Computed values

amorphous GaZnO_x (Ga/Zn = 1/5), metal with a share of the trapped electrons at an O vacancy holding one H (charge -1; with two electrons trapped on metals) | HSE06 ΔSCF on r²SCAN geometries (remark: not checked against measurements; a learned potential made the glass; without the cell's charged background, about 0.2 eV higher per unit of positive charge; some sites may ionize in a larger cell; most sites are probably less stable than at charge +1) | core-level Ga 2p binding-energy shift (relative to its element's mean in the defect-free film, mean over 14 sites where that is Ga) -0.59 eV | core-level Ga 2p binding-energy shift (relative to its element's mean in the defect-free film, lowest of 14 sites where that is Ga) -0.96 eV | core-level Ga 2p binding-energy shift (relative to its element's mean in the defect-free film, highest of 14 sites where that is Ga) -0.16 eV
reaction AlH3(N(CH3)3)* → AlH2(N(CH3)3)* + H* on Al/Rh-terminated RhAl(110) precovered with 15.8 Al per nm², slab cell with a surface area of 1.01 nm² | harmonic transition-state theory on r²SCAN+rVV10//rev-vdW-DF2 (remark: the same calculation in rev-vdW-DF2 missed its lab check on clean surfaces' barriers; the barrier may be too high, as the path starts above the reactants' lowest state; the surface itself rearranges; may be too fast, as any rise to the separated fragments isn't counted) | log10 of the reaction probability per collision from the gas (300 °C) -0.1
SiMe3(NMe2) adsorbed on diamond(111), with one H on each top C atom, non-dissociative adsorption, θ = 1.14 nm⁻² | r²SCAN+rVV10 | deformation energy of the surface 0.00 eV | deformation energy of the adsorbate 0.01 eV | interaction energy of the deformed adsorbate and surface -0.51 eV | nonlocal dispersion term of the adsorption energy -0.42 eV
amorphous SiO2 with surface densities of 2.1 OSi(CH3)3 per nm² and 2.1 OH per nm², recoil ejection of Si(CH3)3 from the surface, Si(CH3)3 recoiling as a unit along the outward normal, bound to the surface by 1 Si–O bond, its Si initially 2.09 Å below the uppermost atom, 1.45 nm² supercell at 0 K | RPBE on r²SCAN geometries (remark: not checked against measurements; a learned potential made the glass) | frozen-atom removal energy (to take neutral Si(CH3)3 far away with every atom frozen) 5.29 eV
a single Zn adatom at an A step (with a square microfacet) of Au(111) | PBEsol (remark: the same calculation in r2SCAN+rVV10 missed its lab check on barriers) | hopping barrier on the upper terrace 0.119 eV | hopping barrier along the step's foot 0.548 eV | barrier for descending the step by a hop, from its upper edge 0.190 eV | Ehrlich-Schwoebel barrier by a hop (descent saddle less terrace saddle) -0.038 eV | barrier for descending the step by exchange, from its upper edge 0.126 eV | Ehrlich-Schwoebel barrier by exchange (descent saddle less terrace saddle) -0.103 eV
fluorine volume diffusion in crystalline fcc copper | PBEsol (remark: the same calculation in r2SCAN missed its lab check) | migration barrier of the pair of substitutional F and a vacancy on Cu sites 1.06 eV | migration barrier of the interstitial F 0.21 eV
m-ZrO2, Nb-Cl pair (Nb(Zr)–Cl(O)), charge -1, spin 1/2, on the O site with 3 Zr at a mean 2.09 Å, about C1 symmetry, nucleus: Zr with 7 O at 2.11 to 2.31 Å, 3.02 Å from the atom with the most spin | HSE06 (remark: hardly checked against measurements for such a metal; the isotropic part lacks core polarization) | axial ⁹¹Zr hyperfine coupling b (A∥ = a + 2b) 2.10 MHz
gaseous SnMe3(CH2tBu), name: trimethyl(neopentyl)tin | G0W0@ωB97X-D3(BJ)//ωB97X-D3(BJ) (remark: not checked against measurements) | binding energy of occupied level 14 (counted from the highest, with levels of like energy grouped) 22.2 eV | binding energy of occupied level 15 (counted from the highest, with levels of like energy grouped) 22.3 eV | binding energy of occupied level 16 (counted from the highest, with levels of like energy grouped) 25.6 eV
GaAs [F-43m], Mn_Ga at the Ga core of the perfect 60° dislocation, Burgers vector 1/2⟨110⟩, line along ⟨110⟩, glide plane (111), core structure: glide set, with a 5/7 ring and a single period, one defect per 16.0 Å of line | r2SCAN (remark: this method missed its lab check in Si; includes the potential of a charged line, which depends on the cell) | binding energy to the dislocation (positive if they attract, charge -1) 0.57 eV
periclase (MgO), vacancy-N pair (V(O)–N(O)), charge +2, spin 1/2, about C2 symmetry, nucleus: O with 6 Mg at 2.09 to 2.12 Å, 3.03 Å from the atom with the most spin, mean of 2 alike | DD-PBE0 on HSE06 geometries | isotropic ¹⁷O hyperfine coupling a -2.98 MHz | axial ¹⁷O hyperfine coupling b (A∥ = a + 2b) -2.50 MHz | quadrupole coupling eQVzz/h of ¹⁷O -0.18 MHz | net spin on the atom (in its Voronoi cell) 0.012 electrons
CH3OH* dissociating to CH3O* + H* on Ru(0001) at 1.9 chd/nm², 1.59 nm² cell, chd: 1,3-cyclohexadiene | harmonic transition-state theory on RPBE//rev-vdW-DF2 (remark: any barrier to entering the layer is left out) | log10 of the reaction probability per collision from the gas (300 °C, if the layer doesn't block it) -9.1
polar orthorhombic (Pca21) HfO2 with Ca on 6.25% of the cation sites and Nb on 12.5% of the cation sites, stress-free, one quasi-random Hf26Nb4Ca2O64 cell | PBEsol (remark: linear only in small fields) | mean static permittivity (at fixed strain) 26.1 | static permittivity along the long axis a (at fixed strain) 22.1 | static permittivity along b (at fixed strain) 30.8 | static permittivity along the polar axis c (at fixed strain) 25.2